Formula & Symmetry & Method & Remark & K$_{0}$ [GPa] \\
\hline
Sc2ZrCo3 & P4/mmm & LDA & doubtful & 151 \\
CoCu$_{3}$In$_{4}$ & P4/mmm, no. 123 & MACE-MPA-0 (machine-learned potential) & doubtful: it relaxed to a cell whose proportions differ from the given one's by over 8% & 86 \\
NaNi$_{2}$In$_{2}$ & C2/m, no. 12 & GGA-PBEsol & - & 60 \\
LaZnGa & Imma & GGA-PBEsol & - & 72 \\